Simulation summary

At the SOGGA level, intermetallic TaIrAl (space group I4mm, No. 107) shows a density of states within about 0.2 eV of the Fermi level of 0.602 states/eV per atom, a mean Fermi velocity of 4.137 10⁵ m/s, a Drude plasma energy (mean over directions) of 4.581 eV, a Drude plasma energy (in the basal plane) of 4.219 eV, a Drude plasma energy (along c) of 5.230 eV and a resistivity times mean free path, ρλ (mean over directions) of 11.18 10⁻¹⁶ Ω m². At the AM05 level, HfTiWSi6 (hafnium titanium tungsten silicide) (space group P2, No. 3) shows a density of states within about 0.2 eV of the Fermi level of 0.253 states/eV per atom. According to DFT (LDA), PrYO2 (praseodymium yttrium oxide) (space group R-3m, No. 166) has a density of states within about 0.2 eV of the Fermi level of 2.451 states/eV per atom, a mean Fermi velocity of 0.528 10⁵ m/s, a spin polarisation near the Fermi level of 92.48 % and a largest spin moment on one atom of 1.929 μB. At the hybrid DFT (HSE06) level, SnGe4C (space group I-4m2) (+1.5% biaxial strain in the (001) plane) (remark: doubtful: the average over energy may be far from the value at the Fermi level itself, and can even change the other way) shows a density of states within about 0.2 eV of the Fermi level of 0.072 states/eV per atom.